Simulation summary

formula & symmetry & theory & remark & ΔHf [eV per atom] & experiment \\
\hline
Co3In2Ge2 & Immm & r²SCAN & - & 0.11 & - \\
monoclinic Th4Si3GeSe4 & No. 12 & PBEsol & - & -1.26 & - \\
trigonal RbHgScF6 & No. 149 & HSE06 & - & -3.01 & - \\
triclinic Sc4In3GaO12 & No. 2 & HSE06 & doubtful: it includes the strain energy of another functional's geometry & -2.63 & - \\
tetragonal RbLiSe & No. 129 & r²SCAN & - & -1.40 & - \\
Si2Se3S & Fmm2 & RPA@r2SCAN & doubtful: it includes the strain energy of another functional's geometry & 0.21 & - \\
orthorhombic WAlSe3S & No. 38 & PBEsol & - & -0.40 & - \\
trigonal MgCd3STe3 & No. 156 & MACE-MPA-0 (machine-learned potential) & - & -0.64 & - \\
tetragonal AgInSnO4 & No. 82 & SevenNet-0 (machine-learned potential) & - & -1.10 & - \\
trigonal Hf3ZrIn2 & No. 164 & PBEsol & - & -0.19 & - \\
Ga3PAsSb & C222 & HSE06 & - & -0.36 & - \\
trigonal RbSrRhF6 & No. 149 & PET-MAD-S 1.6 (machine-learned potential) & - & -2.84 & - \\
PbSi5C2 & Amm2 & r²SCAN & - & 0.46 & - \\
orthorhombic Hf2N2Te & No. 71 & WC & - & -1.69 & - \\
tetragonal Cu2InGaS4 & No. 82 & WC & - & -0.57 & - \\
trigonal SnO2 & No. 154 & LDA & doubtful: it includes the strain energy of another functional's geometry & -1.61 & SnO2 (tetragonal, P42/mnm): formation enthalpy -581 kJ/mol (293 K) \\
orthorhombic Ca6Cu2AuBi3 & No. 71 & vdW-DF3-opt2 & - & -0.65 & - \\
monoclinic Rb2BaCd2O4 & No. 12 & r2SCAN+D3(BJ) & doubtful: it includes the strain energy of another functional's geometry & -1.64 & - \\
monoclinic ZrAg2In & No. 10 & vdW-DF & - & -0.04 & - \\
rhombohedral RbIrSe2 & No. 166 & BLYP & - & -0.62 & - \\
CoNiSi2 & P4mm & rMS-RPBEl & doubtful: it includes the strain energy of another functional's geometry & -0.43 & - \\
tetragonal Pb3Ga2O6 & No. 139 & r²SCAN & - & -1.44 & - \\
monoclinic Hg3Al3Sb3SO2 & No. 8 & AM05 & doubtful: it includes the strain energy of another functional's geometry & -0.39 & - \\
rhombohedral KBa2InBr6 & No. 146 & r2SCAN+SOC & - & -2.12 & - \\
BaAg2Ge3 & P6/mmm & optB88-vdW & - & -0.19 & - \\
HgInCl & F-43m & HSE06 & - & -0.47 & - \\
Li3Ru & P63/mmc & PBEsol & - & 0.47 & - \\
orthorhombic Hg3CdSe2Te2 & No. 25 & PET-OMat-S (machine-learned potential) & - & -0.26 & - \\
orthorhombic YSc4AlN6 & No. 47 & vdW-DF3-opt2 & - & -1.92 & - \\
monoclinic Ti3NbSi8 & No. 8 & vdW-DF & doubtful: it includes the strain energy of another functional's geometry & -0.32 & - \\
tetragonal Li2AuCu3 & No. 123 & MACE-MPA-0 (machine-learned potential) & - & -0.04 & - \\
orthorhombic SnGe2Si2 & No. 44 & HSE06 & - & 0.09 & - \\